Simulation summary

| crystal | symmetry | theory | result | expt. |
|---|---|---|---|---|
| Na2S2O7 | P-1 | r2SCAN meta-GGA | density 2.68 g/cm³; energy above competing phases 6 meV/atom; cohesive energy 4.28 eV/atom | - |
| AlP | Pbam | r2SCAN+rVV10 | density 2.32 g/cm³; energy above competing phases 45 meV/atom; cohesive energy 4.34 eV/atom | AlP (F-43m): cohesive energy 4.21 eV per atom (atomisation enthalpy); AlP (cubic, F-43m): density 2.4 g/cm³ (300 K) |
| Sn$_2$TeS | P2$_1$/m | r2SCAN+rVV10 | density 5.75 g/cm³; energy above competing phases 37 meV/atom; cohesive energy 3.49 eV/atom | - |
| Sr$_6$Ti$_2$V$_3$O$_{16}$ | I4/mmm | SCAN | density 5.31 g/cm³; states at Fermi level 0.13 per eV per atom | - |